The (0001) facet of ScZn3 [P6_3/mmc, hexagonal] (t_film = 6.6 Å) was studied in PBE (remark: doubtful), where its density of states within about 0.2 eV of the Fermi level equals 0.400 states/eV per atom.
Within HSEsol, a neutral arsenic-site vacancy in a sheet of As2Se3 (arsenic(III) selenide) (30-atom supercell) (remark: doubtful) is found to have a calculated widest gap near the Fermi level of 1.140 eV.
Within PBEsol, the (100) surface of Fe2CoNi [I-4m2] (5.2 Å film) is found to have a mean distance to the nearest neighbour of 2.418 Å, a distance between the film's outermost nuclei of 3.561 Å and a shortest distance between two atoms of 2.393 Å.
sulvanite-type copper tantalum sulfide [P-43m, cubic] was studied in rev-vdW-DF2, where its hole mass (harmonic mean over directions) equals 0.786 m_e.
Within PBE+D3(BJ), Al substituting for Si in orthorhombic SiS2 [Ibam] (1 in 16) is found to have a substitution energy of 0.4 eV.
Within PBEsol, the (001) surface of ZrNbP [Pnma] (16.5 Å film) is found to have a surface energy of 2.3 J/m².
SnGeSeTe [R3m, rhombohedral] was studied in LDA (remark: doubtful: it includes the strain energy of another functional's geometry), where its formation energy equals -0.3 eV per atom.
Within PET-MAD-S 1.6+D3(BJ) (machine-learned potential), ZrS3 [P21/m] is found to have a shear modulus (Hill average) of 25.96 GPa, a Young's modulus (Hill average) of 63.45 GPa and a Poisson's ratio (Hill average) of 0.222.
Within PBEsol, the (100) facet of D022-TiGa3 [I4/mmm, tetragonal] (t_film = 5.6 Å) is found to have a work function of 4.4 eV.
Within r2SCAN, Al4SbAs2P [P-42m] is found to have a bulk modulus of 73 GPa.
Fe2PtNi9 [Cmmm] was studied in SevenNet-0 (machine-learned potential), where its elastic Debye temperature equals 358.0 K.
The (11-20) facet of RbKH2 [R-3m, rhombohedral] (t_film = 4.1 Å) was studied in HSE06+D3(BJ), where its electron affinity equals 0.8 eV.
Pd2AsP3 [P1] was studied in LDA, where its hole mass (harmonic mean over directions) equals 0.531 m_e, its shear modulus (Hill average) equals 59.94 GPa, its Young's modulus (Hill average) equals 154.3 GPa, its highest zone-centre vibration of the computed cell equals 442.7 cm⁻¹, its energy of mixing from PdAs2 and PdP2 in the C2/c structure equals 16.43 meV/atom and its Poisson's ratio (Hill average) equals 0.287.
Within PBE, an antimony atom occupying a silicon lattice site (site 2 of 3) in Pt4GeSi3 [Pm, monoclinic] (sublattice concentration 1/12) is found to have a lattice constant a of 5.761 Å, a lattice constant b of 3.695 Å, a lattice constant c of 6.078 Å, a mean distance from the doped site to its 8 nearest neighbours of 2.784 Å and a change in volume per atom of 2.552 %.
Within RPBE, the (11-20) facet of NbSi2C3 [P3m1, trigonal] (t_film = 9.4 Å) is found to have a work function of 4.0 eV.
When CrSi (P213) is measured, the work function is 3.47 eV (298 K). The (001) facet of CrSi (chromium monosilicide) [P2_13, cubic] (t_film = 4.5 Å) was studied in PBE (remark: doubtful), where its work function equals 4.6 eV.
Within PBEsol, the (11-20) facet of GaAlNAs [P3m1, trigonal] (t_film = 3.6 Å) is found to have a surface energy of 0.2 J/m².
Within LDA, the (11-20) surface of Mg2SSe [R3m] (6.1 Å film) is found to have a surface energy of 0.7 J/m².
Within r2SCAN+D3(BJ), Sr3Ca5 [I4/mmm] is found to have a density of states within about 0.4 eV of the Fermi level of 1.109 states/eV per atom, a shear modulus (Hill average) of 7.87 GPa, a Young's modulus (Hill average) of 20.25 GPa, an energy of mixing from Sr and Ca in the Fm-3m structure of 20.19 meV/atom, a Poisson's ratio (Hill average) of 0.286 and a longitudinal speed of sound in a polycrystal of 3.579 km/s.
Within MACE-MPA-0+D3(BJ) (machine-learned potential), ZrV2O6H2 [P-3m1, trigonal] (remark: doubtful: it relaxed to a cell whose proportions differ from the given one's by over 8%) is found to have a lowest optical phonon at the zone centre (negative if imaginary) of 63.91 cm⁻¹.
InGaPAs [Pm] was studied in WC, where its calculated band gap equals 0.3 eV.
The (100) facet of Ru2Cu3Al5 [C2/m, monoclinic] (t_film = 18.2 Å) was studied in r2SCAN, where its work function equals 4.6 eV.
Within PBE, In2PSb [R3m, rhombohedral] is found to have an elastic constant C33 of 88.84 GPa, an elastic constant C44 of 20.39 GPa, a Poisson's ratio (Hill average) of 0.285 and a Vickers hardness (empirical estimate) of 3.399 GPa.
A tellurium atom occupying an iodine lattice site in Cs3RbBr2I2 [R-3m, rhombohedral] (sublattice concentration 1/8) was studied in MACE-MPA-0+D3(BJ) (machine-learned potential), where its substitution energy equals 2.5 eV.